DFT-PBE predicts that the (10-10) facet of 6H-zinc(II) sulfide (4.4 Å thick film) has a theoretical minimum direct band gap of 0.748 eV. When bulk ZnS (6H, P63mc) is measured, the band gap is 3.84 eV.

rSCAN predicts that a neutral vacant As site (Va<sub>As</sub>) in Sb<sub>2</sub>AsS<sub>2</sub> (space group C2/m, no. 12) (30-atom supercell, referenced to the pure elements) (remark: doubtful: it includes the strain energy of another functional's geometry) has a formation energy E<sub>f</sub> of 1.61 eV.

rev-vdW-DF2 gives ZrWMo2Se2Te6 (space group Pm) an enthalpy of formation of -0.39 eV per atom.

PET-OMat-S (machine-learned potential) gives the (110) facet of CoNi (space group P4/mmm, no. 123) (3.5 Å thick film) a specific surface energy of 2.45 J/m^2.

DFT-PBEsol predicts that the (110) facet of chalcopyrite BeSnAs<sub>2</sub> (11.9 Å thick film) has a specific surface energy of 0.85 J/m^2.

DFT-PBEsol gives Cl at the S position (Cl<sub>S</sub>) (next to 1 Nb and 2 W) in a sheet of NbW<sub>2</sub>S<sub>6</sub> (substituted fraction x = 1/30) (remark: doubtful) a work function Φ of 5.77 eV.

PW91 predicts that the (100) facet of Ti<sub>2</sub>WSi<sub>6</sub> (space group C2/m, no. 12) (8.1 Å thick film) (remark: doubtful: it includes the strain energy of another functional's geometry) has a specific surface energy of 1.60 J/m^2.

DFT-PBEsol predicts that KNaAlGaTe<sub>4</sub> (space group I222, no. 23) has a hole conductivity effective mass (directional harmonic mean) of 0.520 m_0, a Voigt–Reuss–Hill shear modulus of 13.22 GPa, a polycrystalline Young's modulus (Hill) of 33.27 GPa, a highest phonon frequency at q = 0 for the cell used in the calculation of 309.7 cm-1, a KNaAl<sub>2</sub>Te<sub>4</sub>–KNaGa<sub>2</sub>Te<sub>4</sub> mixing energy (I422 endmembers as reference) of 0.973 meV per atom and a Poisson's ratio (Voigt–Reuss–Hill average) of 0.259.

DFT-PBEsol predicts that As at the Si position (As<sub>Si</sub>) (site 2 of 4) in Ge<sub>3</sub>Si<sub>7</sub> (space group Imm2, no. 44) (7.14% As-doped) has a unit cell dimension a of 3.934 Å, a cell parameter along the b axis of 19.42 Å, a lattice parameter c of 5.497 Å, an average of the 4 shortest interatomic distances from the doping site of 2.472 Å and a relative change in volume per atom of 0.492 %.

r2SCAN+D3(BJ) gives YScSiO<sub>5</sub> (space group C2, no. 5) (remark: doubtful: it includes the strain energy of another functional's geometry) an enthalpy of formation of -3.65 eV per atom.

MACE-MPA-0 (machine-learned potential) gives a neutral vacant Ag site (Va<sub>Ag</sub>) in LiAg<sub>2</sub> (space group P-3m1, no. 164) (27-atom simulation cell, Li-rich chemical potentials) a formation energy E<sub>f</sub> of 0.68 eV.

PBE+D3(BJ) predicts that BiSbSTe<sub>2</sub> (space group R3m, no. 160) has a hole conductivity effective mass (directional harmonic mean) of 0.157 m_0.

PBE+D3 gives the (100) facet of SnMgO<sub>2</sub> (space group P4/nmm, no. 129) (4.7 Å thick film) (remark: doubtful: it includes the strain energy of another functional's geometry) a specific surface energy of 1.39 J/m^2.

DFT (LDA) gives a two-dimensional structure of WMoTe<sub>4</sub> (space group C2/m, no. 12) (N = 2 layers) a theoretical energy band gap of 0.98 eV.

DFT (LDA) gives the (001) surface of rutile MgF2 (space group P42/mnm) (6.2 Å film) an electron affinity χ of 2.41 eV.

PET-OMat-S (machine-learned potential) predicts that HfTiSi<sub>4</sub> (space group Amm2, no. 38) has an enthalpy of formation of -0.55 eV per atom.